{"formula": "Zr4NiPt", "sg": "I422, no. 97", "xc": "r2SCAN", "interband ε2 (0.5 eV)": 127, "interband ε2 (0.75 eV)": 82, "interband ε2 (1 eV)": 50, "interband ε2 (1.25 eV)": 40, "interband ε2 (1.5 eV)": 29, "interband ε2 (2 eV)": 22}
{"formula": "TiFePtAl", "sg": "F-43m, no. 216", "xc": "r2SCAN", "interband ε2 (3 eV)": 19, "interband ε2 (5 eV)": 8.3}
{"formula": "SrCaAg", "sg": "I4mm, no. 107", "xc": "r2SCAN", "interband ε2 (0.5 eV)": 42, "interband ε2 (0.75 eV)": 21, "interband ε2 (1 eV)": 19, "interband ε2 (1.25 eV)": 16, "interband ε2 (1.5 eV)": 16, "interband ε2 (2 eV)": 4.7}
{"formula": "YRh6P4", "sg": "P-6, no. 174", "xc": "r2SCAN", "interband ε2 (3 eV)": 14, "interband ε2 (5 eV)": 10}
{"formula": "ZrCu2Ga3", "sg": "Cmmm, no. 65", "xc": "r2SCAN", "interband ε2 (0.5 eV)": 43, "interband ε2 (0.75 eV)": 25, "interband ε2 (1 eV)": 22, "interband ε2 (1.25 eV)": 21, "interband ε2 (1.5 eV)": 19, "interband ε2 (2 eV)": 19}
{"formula": "Zr2PtZn", "sg": "P4/mmm, no. 123", "xc": "r2SCAN", "interband ε2 (0.5 eV)": 53, "interband ε2 (0.75 eV)": 44, "interband ε2 (1 eV)": 36, "interband ε2 (1.25 eV)": 27, "interband ε2 (1.5 eV)": 24, "interband ε2 (2 eV)": 20}
{"formula": "Hf2VPtN", "sg": "P4/mmm, no. 123", "xc": "r2SCAN", "interband ε2 (3 eV)": 15, "interband ε2 (5 eV)": 9.1}
{"formula": "Ba3Zn3Ge2", "sg": "Cmcm", "xc": "r2SCAN", "interband ε2 (3 eV)": 9.3, "interband ε2 (5 eV)": 5.7}
{"formula": "MgPt2Al", "sg": "Fm-3m, no. 225", "xc": "r2SCAN", "interband ε2 (0.5 eV)": 29, "interband ε2 (0.75 eV)": 9.7, "interband ε2 (1 eV)": 4.8, "interband ε2 (1.25 eV)": 4.0, "interband ε2 (1.5 eV)": 5.5, "interband ε2 (2 eV)": 8.0}
{"formula": "ScZr2Ru4Ga", "sg": "R-3m, no. 166", "xc": "r2SCAN", "interband ε2 (0.5 eV)": 66, "interband ε2 (0.75 eV)": 52, "interband ε2 (1 eV)": 34, "interband ε2 (1.25 eV)": 25, "interband ε2 (1.5 eV)": 15, "interband ε2 (2 eV)": 14}
{"formula": "Sc4NiRh", "sg": "C2/c, no. 15", "xc": "r2SCAN", "interband ε2 (0.5 eV)": 82, "interband ε2 (0.75 eV)": 43, "interband ε2 (1 eV)": 30, "interband ε2 (1.25 eV)": 24, "interband ε2 (1.5 eV)": 20, "interband ε2 (2 eV)": 15}
{"formula": "Nb12WAl3", "sg": "Pmmm, no. 47", "xc": "r2SCAN", "interband ε2 (3 eV)": 17, "interband ε2 (5 eV)": 12}
{"formula": "Y3RhIr2In2Sn", "sg": "Amm2", "xc": "r2SCAN", "interband ε2 (3 eV)": 14, "interband ε2 (5 eV)": 8.9}
{"formula": "Ca5AgGa2", "sg": "I4/mcm, no. 140", "xc": "r2SCAN", "interband ε2 (0.5 eV)": 81, "interband ε2 (0.75 eV)": 41, "interband ε2 (1 eV)": 26, "interband ε2 (1.25 eV)": 20, "interband ε2 (1.5 eV)": 25, "interband ε2 (2 eV)": 13}
{"formula": "ScCuAuIn", "sg": "F-43m, no. 216", "xc": "r2SCAN", "interband ε2 (3 eV)": 11, "interband ε2 (5 eV)": 9.3}
{"formula": "ScPdSi", "sg": "Pnma, no. 62", "xc": "r2SCAN", "interband ε2 (0.5 eV)": 42, "interband ε2 (0.75 eV)": 23, "interband ε2 (1 eV)": 24, "interband ε2 (1.25 eV)": 26, "interband ε2 (1.5 eV)": 18, "interband ε2 (2 eV)": 17}
{"formula": "Ti4Mo3Zn", "sg": "Pmmm", "xc": "r2SCAN", "interband ε2 (3 eV)": 18, "interband ε2 (5 eV)": 11}
{"formula": "Rh2In2Ga", "sg": "P4/mbm", "xc": "r2SCAN", "interband ε2 (0.5 eV)": 34, "interband ε2 (0.75 eV)": 19, "interband ε2 (1 eV)": 8.2, "interband ε2 (1.25 eV)": 7.3, "interband ε2 (1.5 eV)": 13, "interband ε2 (2 eV)": 16}
{"formula": "In3Te2Se2", "sg": "C2/m", "xc": "r2SCAN+rVV10", "interband ε2 (0.5 eV)": 6.1, "interband ε2 (0.75 eV)": 5.5, "interband ε2 (1 eV)": 9.8, "interband ε2 (1.25 eV)": 6.7, "interband ε2 (1.5 eV)": 7.6, "interband ε2 (2 eV)": 7.2}
{"formula": "TiZnSb", "sg": "P4/nmm, no. 129", "xc": "r2SCAN", "interband ε2 (3 eV)": 20, "interband ε2 (5 eV)": 18}
{"formula": "Zr2NbPt", "sg": "P4/mmm, no. 123", "xc": "r2SCAN", "interband ε2 (0.5 eV)": 81, "interband ε2 (0.75 eV)": 67, "interband ε2 (1 eV)": 49, "interband ε2 (1.25 eV)": 36, "interband ε2 (1.5 eV)": 29, "interband ε2 (2 eV)": 24}
{"formula": "ScIrGa5", "sg": "P4/mmm, no. 123", "xc": "r2SCAN", "interband ε2 (0.5 eV)": 46, "interband ε2 (0.75 eV)": 38, "interband ε2 (1 eV)": 33, "interband ε2 (1.25 eV)": 25, "interband ε2 (1.5 eV)": 22, "interband ε2 (2 eV)": 20}
{"formula": "NbPt4Zn3", "sg": "P4/mmm, no. 123", "xc": "r2SCAN", "interband ε2 (0.5 eV)": 51, "interband ε2 (0.75 eV)": 43, "interband ε2 (1 eV)": 32, "interband ε2 (1.25 eV)": 37, "interband ε2 (1.5 eV)": 28, "interband ε2 (2 eV)": 21}
{"formula": "PdGe4", "sg": "Ccce, no. 68", "xc": "r2SCAN", "interband ε2 (0.5 eV)": 106, "interband ε2 (0.75 eV)": 88, "interband ε2 (1 eV)": 69, "interband ε2 (1.25 eV)": 59, "interband ε2 (1.5 eV)": 47, "interband ε2 (2 eV)": 36}
{"formula": "Ba3Ge4Si2", "sg": "C2/m, no. 12", "xc": "r2SCAN", "interband ε2 (3 eV)": 16, "interband ε2 (5 eV)": 8.4}
{"formula": "Sr2MgAu3Sn4", "sg": "P-4m2", "xc": "r2SCAN", "interband ε2 (0.5 eV)": 67, "interband ε2 (0.75 eV)": 28, "interband ε2 (1 eV)": 17, "interband ε2 (1.25 eV)": 16, "interband ε2 (1.5 eV)": 14, "interband ε2 (2 eV)": 15}
{"formula": "TaGe2", "sg": "P4/nmm, no. 129", "xc": "r2SCAN", "interband ε2 (3 eV)": 17, "interband ε2 (5 eV)": 23}
{"formula": "Sr2AgAuSb2", "sg": "P-6m2", "xc": "r2SCAN+rVV10", "interband ε2 (0.5 eV)": 9.3, "interband ε2 (0.75 eV)": 4.9, "interband ε2 (1 eV)": 4.8, "interband ε2 (1.25 eV)": 4.6, "interband ε2 (1.5 eV)": 4.8, "interband ε2 (2 eV)": 16}
{"formula": "Cs3AuPo", "sg": "P6_3/m, no. 176", "xc": "r2SCAN+rVV10", "interband ε2 (0.5 eV)": 1.1, "interband ε2 (0.75 eV)": 0.11, "interband ε2 (1 eV)": 0.60, "interband ε2 (1.25 eV)": 0.42, "interband ε2 (1.5 eV)": 0.31, "interband ε2 (2 eV)": 0.65}
{"formula": "ThMgHg", "sg": "P-62m", "xc": "r2SCAN", "interband ε2 (3 eV)": 9.0, "interband ε2 (5 eV)": 5.8}
{"formula": "Zr6C2N", "sg": "P-31m, no. 162", "xc": "r2SCAN", "interband ε2 (3 eV)": 12, "interband ε2 (5 eV)": 8.0}
{"formula": "NbVCP", "sg": "P6_3mc, no. 186", "xc": "r2SCAN", "interband ε2 (3 eV)": 14, "interband ε2 (5 eV)": 10}